Computed values

Formula & Space group & System & Method & Distance between the In-P neighbours that the load stretches most (at 0% tensile strain) [Å] & Distance between the In-P neighbours that the load stretches most (at 1% tensile strain) [Å] & Distance between the In-P neighbours that the load stretches most (at 2.5% tensile strain) [Å] & Distance between the In-P neighbours that the load stretches most (at 5% tensile strain) [Å] & Distance between the In-P neighbours that the load stretches most (at 7.5% tensile strain) [Å] & Distance between the In-P neighbours that the load stretches most (at 10% tensile strain) [Å] \\
\hline
InP & #216 & uniaxial tension along [111] superimposed on a constant hydrostatic tensile stress of 2 GPa, other stress components relaxed, stress and strain relative to the hydrostatic state & r2SCAN & 2.584 & 2.599 & 2.621 & 2.665 & 2.719 & 2.780 \\